rutile MgF<sub>2</sub>, sulfur incorporated on the fluorine sublattice
functional: r²SCAN with HSE06 band edges
remark: an unsure finite-size correction; a charge may not be stable; the host's gap may be too narrow; this method missed its lab check
(2+/+) defect level above the top of the valence band: 2.81 eV
(2+/+) defect level below the bottom of the conduction band: 6.66 eV